Computed values

With r²SCAN, we obtain for Rh2PdZn9 in No. 123 a volume-normalised absorption cross-section of a small spherical particle in water over 400–700 nm of 27 μm²/μm³ and a volume-normalised absorption cross-section of a small spherical particle in water over 700–1350 nm of 2.8 μm²/μm³. With r²SCAN, we obtain for Mg5Pd3 in No. 189 (remark: metallic, and in good metals electrons carry most of the heat) a bulk modulus divided by modulus of rigidity of 2.72, a vl of 4.82 km s⁻¹, a transverse elastic wave velocity vt of 2.39 km s⁻¹, an average sound velocity of 2.69 km s⁻¹, a characteristic Debye temperature Θ of 310 K and a minimal lattice thermal conductivity (k_min) of 0.80 W m⁻¹ K⁻¹. Calculations on Co6GaAl5 in No. 65 with r²SCAN (remark: metallic, and in good metals electrons carry most of the heat) yield a bulk modulus divided by modulus of rigidity of 1.36, a vl of 7.18 km s⁻¹, a transverse elastic wave velocity vt of 4.37 km s⁻¹, an average sound velocity of 4.83 km s⁻¹, a characteristic Debye temperature Θ of 639 K and a minimal lattice thermal conductivity (k_min) of 1.7 W m⁻¹ K⁻¹. Calculations on Sc4Nb2In3N3 in C2/c with r²SCAN yield an average partial charge on scandium by Bader partitioning of 1.58 e, an average partial charge on niobium by Bader partitioning of 1.07 e, an average partial charge on indium by Bader partitioning of -0.93 e and an average partial charge on nitrogen by Bader partitioning of -1.90 e. Calculations on TlCeS2 in No. 166 with r2SCAN+rVV10 shifted to the HSE06 gap yield a calculated absorption onset energy minus bandgap of 0.67 eV, a photon energy hν at the 10 per micron onset of direct absorption of 5.39 eV, a direct optical absorption coefficient α at λ = 589 nm of 0.00 per μm and an ideal solar cell efficiency η (thickness L = 0.5 μm, direct absorption) of 2.0 %. Calculations on Sr2Mg15In2 in R-3m with r²SCAN yield a plasma frequency of 3.33 eV, a r.m.s. Fermi speed of 5.71 ×10⁵ m/s, a ρλ of 27.3 ×10⁻¹⁶ Ω m², a minimum plasma frequency of 3.16 eV, a max. plasma freq. of 3.66 eV and a ρλ product along the best axis of 23.1 ×10⁻¹⁶ Ω m². With r²SCAN, we obtain for CaO in No. 194 an electron effective mass m* of 0.45 m_e. As measured, CaO (phase not stated) has an electron mass of 0.68 m_e (700 to 800 K, polaron, Hall mobility). With r2SCAN+U, we obtain for Sr12Fe8O27 in P-1 a cell volume per atom of 12.8 Å3/atom. With r2SCAN+rVV10, we obtain for RbPuSn2F8 in No. 10 a distance between the nearest tin and fluorine atoms of 2.09 Å, a distance between the nearest plutonium and fluorine atoms of 2.22 Å and a distance between the nearest rubidium and fluorine atoms of 2.75 Å. With r2SCAN+rVV10, we obtain for Bi3Te2Se2 in No. 12 a number of electrons in occupied 6s states per Bi atom of 2.0, a bismuth 6s band centre (filled states only, Fermi level at zero) of -11.49 eV, a number of electrons in occupied 6p states per Bi atom of 2.6, a number of electrons in occupied 5s states per Te atom of 1.9, a tellurium 5s band centre (filled states only, Fermi level at zero) of -11.65 eV and a number of electrons in occupied 5p states per Te atom of 4.3. Calculations on ZrRhPd in No. 8 with r²SCAN yield a DOS at the Fermi level of 0.42 per eV per atom. Calculations on Mg3Pd2Zn2Ga4 in No. 164 with r²SCAN yield a cell volume per atom of 17.3 Å3/atom. Calculations on RaSr2As2 in No. 164 with r2SCAN+rVV10 yield an energy above hull (E_hull) of 0.0 meV atom⁻¹, an energy of cohesion of 3.64 eV per atom, a density of 4.90 g/cm³ and an E_form (SOC) of -1.309 eV per atom. Calculations on Y2PdTe in R-3m with r2SCAN+rVV10 yield a volume-normalised absorption cross-section of a small spherical particle in water over 400–700 nm of 15 μm²/μm³ and a volume-normalised absorption cross-section of a small spherical particle in water over 700–1350 nm of 12 μm²/μm³. With r2SCAN+U+rVV10, we obtain for Fr2MnI6 in No. 225 a magnetic moment of 0.34 μB per atom. With r²SCAN, we obtain for Li3Pu3VS8 in No. 166 an absolute local spin moment on Pu including SOC of 4.32 μB, an absolute local spin moment on V including SOC of 1.80 μB and a net μ_spin (SOC) of 15.56 μB per formula unit.